hybrid DFT (HSE06) predicts that interstitial Si in h-BN (space group P63/mmc) (with the pure elements as reservoirs) (remark: a lower state may be missing; not checked against measurements) has a midgap formation energy of 6.89 eV, a stable charge state q at midgap EF of 0.00 e, a defect formation energy at the valence band maximum (q = +2) of 1.81 eV, a defect formation energy at the valence band maximum (q = +1) of 4.22 eV, a defect formation energy at the valence band maximum (q = 0) of 6.89 eV and a defect formation energy at the valence band maximum (q = -1) of 10.86 eV.
hybrid DFT (HSE06) gives Br on O's site in rutile TiO2 (space group P42/mnm) (with the pure elements as reservoirs) (remark: not checked against measurements) a midgap formation energy of 4.02 eV, a stable charge state q at midgap EF of 1 e, a defect formation energy at the valence band maximum (q = +1) of 2.32 eV and a defect formation energy at the valence band maximum (q = 0) of 5.54 eV.
rev-vdW-DF2 with HSE06 band edges predicts that O on Sb's site in AlSb (space group F-43m) (with the pure elements as reservoirs) (remark: not checked against measurements) has a midgap formation energy of -2.19 eV and a stable charge state q at midgap EF of -1 e.
hybrid DFT (HSE06) predicts that a W dopant on a Zr site in t-zirconium(IV) oxide (with the pure elements as reservoirs) (remark: a hybrid suits this metal reservoir poorly; not checked against measurements) has a midgap formation energy of 4.55 eV, a stable charge state q at midgap EF of 2 e, a defect formation energy at the valence band maximum (q = +2) of -1.19 eV, a defect formation energy at the valence band maximum (q = +1) of 2.31 eV, a defect formation energy at the valence band maximum (q = 0) of 6.25 eV and a defect formation energy at the valence band maximum (q = -4) of 26.50 eV.
hybrid DFT (HSE06) gives a Ru dopant on an Y site in YAG (yttrium aluminium garnet) (space group Ia-3d, #230) (with the pure elements as reservoirs) (remark: a hybrid suits this metal reservoir poorly; not checked against measurements) a midgap formation energy of 9.12 eV, a stable charge state q at midgap EF of 0.00 e, a defect formation energy at the valence band maximum (q = +2) of 5.84 eV, a defect formation energy at the valence band maximum (q = +1) of 6.82 eV, a defect formation energy at the valence band maximum (q = 0) of 9.12 eV and a defect formation energy at the valence band maximum (q = -1) of 12.70 eV.
rev-vdW-DF2 with HSE06 band edges gives a Na dopant on a Sb site in alpha-diantimony tritelluride (with the pure elements as reservoirs) (remark: an unsure finite-size correction; not checked against measurements) a midgap formation energy of -1.36 eV and a stable charge state q at midgap EF of -2 e.
r2SCAN with HSE06 band edges gives a Ge dopant on a Si site in α-trisilicon tetranitride (on the 6c site with 4 N neighbours at a mean 1.74 Å, with the pure elements as reservoirs) (remark: not checked against measurements) a midgap formation energy of 2.66 eV and a stable charge state q at midgap EF of 0.00 e.
rev-vdW-DF2 with HSE06 band edges gives an Ag dopant on a Ge site in GeSi3 (space group P-4m2, #115) (an ordered alloy, with the pure elements as reservoirs) (remark: not checked against measurements) a midgap formation energy of 2.41 eV and a stable charge state q at midgap EF of 0.00 e.
r2SCAN with HSE06 band edges gives interstitial C in Pb2ZrTiO6 (space group R3m) (with the pure elements as reservoirs) (remark: a lower state may be missing; not checked against measurements) a midgap formation energy of 2.00 eV and a stable charge state q at midgap EF of 4 e.
hybrid DFT (HSE06) predicts that a La dopant on an Al site in Al7GaN8 (space group Cm, #8) (an ordered alloy, on the 2a site with 4 N neighbours at a mean 1.90 Å, with the pure elements as reservoirs) (remark: a hybrid suits this metal reservoir poorly; not checked against measurements) has a midgap formation energy of 3.19 eV, a stable charge state q at midgap EF of 0.00 e, a defect formation energy at the valence band maximum (q = +1) of 2.60 eV and a defect formation energy at the valence band maximum (q = 0) of 3.19 eV.
rev-vdW-DF2 with HSE06 band edges gives a Ca dopant on an Y site in C-type yttrium sesquioxide (on the 8a site with 6 O neighbours at a mean 2.28 Å, with the pure elements as reservoirs) (remark: not checked against measurements) a midgap formation energy of 2.17 eV and a stable charge state q at midgap EF of -1 e.
rev-vdW-DF2 with HSE06 band edges gives a Si dopant on a Hf site in polar orthorhombic hafnium(IV) oxide (space group Pca2_1, #29) (with the pure elements as reservoirs) (remark: not checked against measurements) a midgap formation energy of 4.58 eV and a stable charge state q at midgap EF of 0.00 e.